Simulation summary

[PBEsol on HSE06 geometries] monoclinic HfO2 [P21/c], F on O's site next to Lu on Hf's site, charge -1, spin 1/2, on the O site with 3 Hf at a mean 2.08 Å, about C1 symmetry, nucleus: F with 2 Hf at 2.16 to 2.22 Å, 1 Lu at 2.23 Å and 1 O at 2.48 Å, part of the defect, 2.16 Å from the atom with the most spin (remark: in a test radical the isotropic part was over 25% off the all-electron value): isotropic ¹⁹F hyperfine coupling a = 9.73 MHz, axial ¹⁹F hyperfine coupling b (A∥ = a + 2b) = 5.84 MHz
[r²SCAN on HSE06 geometries] diamond cubic Si [Fd-3m], Se on Si's site next to interstitial F, charge 0, spin 1/2, about Cs symmetry, nucleus: F with 1 Si at 1.62 Å, part of the defect, 3.13 Å from the atom with the most spin (remark: probably depends on the cell's size; sensitive to the k-mesh; in a test radical the isotropic part was over 25% off the all-electron value): isotropic ¹⁹F hyperfine coupling a = 22.5 MHz, axial ¹⁹F hyperfine coupling b (A∥ = a + 2b) = 3.85 MHz
[r²SCAN on HSE06 geometries] alpha-Al2O3 [R-3c], C on O's site next to F on O's site, charge 0, spin 1/2, about C1 symmetry, nucleus: F with 2 Al at 1.84 to 1.90 Å, part of the defect, 2.71 Å from the atom with the most spin (remark: in a test radical the isotropic part was over 25% off the all-electron value): isotropic ¹⁹F hyperfine coupling a = -10.3 MHz, axial ¹⁹F hyperfine coupling b (A∥ = a + 2b) = 4.68 MHz
[r²SCAN on HSE06 geometries] monoclinic ZrO₂ [P2₁/c], (F_{O}–F_{O}) defect complex, charge +1, spin 1/2, on the O site with 3 Zr at a mean 2.09 Å and the O site with 3 Zr at a mean 2.09 Å, about C1 symmetry, nucleus: F with 3 Zr at 2.15 to 2.29 Å, part of the defect, 2.21 Å from the atom with the most spin (remark: in a test radical the isotropic part was over 25% off the all-electron value): isotropic ¹⁹F hyperfine coupling a = 22.3 MHz, axial ¹⁹F hyperfine coupling b (A∥ = a + 2b) = 21.6 MHz
[r²SCAN on HSE06 geometries] quartz-type GeO₂, (Al_{Ge}–F_{O}) defect complex, charge +1, spin 1/2, about C1 symmetry, nucleus: F with 1 Al at 1.77 Å and 1 Ge at 1.88 Å, part of the defect, 2.87 Å from the atom with the most spin (remark: HSE06, which gave the structure, may spread the hole too far; in a test radical the isotropic part was over 25% off the all-electron value): isotropic ¹⁹F hyperfine coupling a = -10.2 MHz, axial ¹⁹F hyperfine coupling b (A∥ = a + 2b) = 1.10 MHz
[HSE06] alpha-GaN, (F_{N}–Li_{Ga}) defect complex, charge +1, spin 1/2, about Cs symmetry, nucleus: F with 1 Li at 2.07 Å and 3 Ga at 2.13 to 2.26 Å, part of the defect, 3.42 Å from the atom with the most spin (remark: in a test radical the isotropic part was over 25% off the all-electron value): isotropic ¹⁹F hyperfine coupling a = -2.92 MHz, axial ¹⁹F hyperfine coupling b (A∥ = a + 2b) = 3.63 MHz
[DD-PBE0 on HSE06 geometries] HfZrO₄ [Pc], (F_{O}–Ga_{Hf}) defect complex, polar orthorhombic phase, Hf and Zr in alternate (001) planes, charge +1, spin 1/2, on the O site with 2 Hf and 1 Zr at a mean 2.11 Å, about C1 symmetry, nucleus: F with 1 Hf at 2.08 Å and 1 Zr at 2.21 Å, part of the defect, 2.66 Å from the atom with the most spin (remark: a lower, rearranged state exists): isotropic ¹⁹F hyperfine coupling a = -0.73 MHz, axial ¹⁹F hyperfine coupling b (A∥ = a + 2b) = 11.3 MHz, net spin on the atom (in its Voronoi cell) = 0.004 electrons
[r²SCAN on HSE06 geometries] 4H-SiC [P63mc], Sc on Si's site next to interstitial F, 4H polytype, charge +1, spin 1/2, on the quasi-cubic site of Si, about Cs symmetry, nucleus: F with 1 C at 1.45 Å and 1 Sc at 1.88 Å, part of the defect, 2.48 Å from the atom with the most spin (remark: in a test radical the isotropic part was over 25% off the all-electron value): isotropic ¹⁹F hyperfine coupling a = 100 MHz, axial ¹⁹F hyperfine coupling b (A∥ = a + 2b) = 24.2 MHz